Formula & Space group & System & Functional & Result \\
\hline
CdZnTe2 & Pmn21 & +1% biaxial strain in the (001) plane & r²SCAN & maximum first-shell Zn–neighbour separation r$_{max}$ 2.702 Å; strain perpendicular to the (001) plane -0.654 % \\
HgZn3S4 & Pm & +1% biaxial strain in the (010) plane & r²SCAN & maximum first-shell Zn–neighbour separation r$_{max}$ 2.386 Å; strain perpendicular to the (010) plane -0.883 % \\
MgCd2ZnTe4 & Pm & at 4.5 GPa & r²SCAN & maximum first-shell Zn–neighbour separation r$_{max}$ 2.626 Å; volumetric change -8.507 % \\
ZnSnPAs & I212121 & -2% biaxial strain in the (001) plane & GGA-PBE & maximum first-shell Zn–neighbour separation r$_{max}$ 2.477 Å; strain perpendicular to the (001) plane 1.867 % \\